HSE06 predicts that the (001) surface of CrRu3 (Pmmn) (9.2 Å film) has a workfunction of 4.63 eV.
r2SCAN predicts that the (001) surface of RhGa4 (P-421c) (9.7 Å film) has a workfunction of 4.52 eV.
HSE06 predicts that the (10-10) surface of InAl2C (P63/mmc) (10.8 Å film) has a workfunction of 3.76 eV.
r2SCAN+SOC predicts that the (100) surface of La4InTe3 (I4/mmm) (16.0 Å film) has a workfunction of 3.05 eV.
HSE06 gives a (11-20) film of Sc2AsSe (about 10 Å thick ({110} on the underlying cubic axes)) a workfunction of 3.23 eV.
HSE06 predicts that an Al-on-Co substitution in a sheet of CoPtSe4 (sublattice concentration 1/6) has a workfunction of 6.11 eV.
MS-B86bl gives a (11-20)-oriented AlAuNb surface (P-6m2, hexagonal) (8.7 Å thick film) (remark: doubtful: the smearing may have much effect on the result) a workfunction of 4.50 eV.
HISS predicts that a (100)-oriented AlFe5Mn2 surface (I4/mmm, tetragonal) (7.7 Å thick film) (remark: doubtful) has a workfunction of 4.49 eV.
PBEsol predicts that a (10-10)-oriented δ-Al3Pd2 surface (18.2 Å thick film) has a workfunction of 4.58 eV.
HSE03 gives the (11-20) surface of BaSrPt (P3m1) (11.0 Å film) a workfunction of 2.44 eV.
r2SCAN gives a (110)-oriented Fe4MgRh5 surface (P4/mmm, tetragonal) (6.3 Å thick film) a workfunction of 4.66 eV.
optPBE-vdW gives a thin (100)-oriented layer of BaNi2Si (~10 Å thick, outermost Ba replaced by Ca) a workfunction of 3.81 eV.
HSE06 gives a thin (0001)-oriented layer of Ni2Sn3 (slab thickness of about 11 Å) a workfunction of 3.99 eV.
r2SCAN gives a (100)-oriented GeMgTa surface (P4/nmm, tetragonal) (11.9 Å thick film) a workfunction of 4.25 eV.
PBEsol predicts that a (100)-oriented CaIn2Ni2 surface (I4/mmm, tetragonal) (8.6 Å thick film) has a workfunction of 4.00 eV.
HSE06 predicts that a (100)-oriented PdV4 surface (Fmmm, orthorhombic) (10.7 Å thick film) has a workfunction of 3.87 eV.
HSE06 predicts that a (110) film of MgIrZn (about 9 Å thick, with Al for the outermost Mg) has a workfunction of 4.72 eV.
PBEsol gives a (100)-oriented CGe2Mn2Zr2 surface (I4/mmm, tetragonal) (7.6 Å thick film) a workfunction of 4.12 eV.
LDA predicts that a thin (001)-oriented layer of Rh (rhodium) (~9 Å thick, outermost Rh replaced by Pt) has a workfunction of 5.94 eV.
HSE06 predicts that a (010)-oriented Cu3Ni2Pt surface (Cm, monoclinic) (3.9 Å thick film) (remark: doubtful) has a workfunction of 4.38 eV.
r2SCAN gives a (010)-oriented Ag5In2Sn2 surface (P-1, triclinic) (10.2 Å thick film) a workfunction of 4.05 eV.
vdW-DF3-opt2 gives a (001)-oriented CSiV3 surface (Pnma, orthorhombic) (22.2 Å thick film) a workfunction of 4.48 eV.
TASK predicts that a (10-10)-oriented β-polonium surface (9.6 Å thick film) has a workfunction of 4.44 eV.
LDA predicts that the (110) facet of galena (lead sulfide) (6.3 Å thick film) (remark: doubtful) has a workfunction of 4.60 eV. As measured, PbS (Fm-3m) has a work function of 4.8 eV.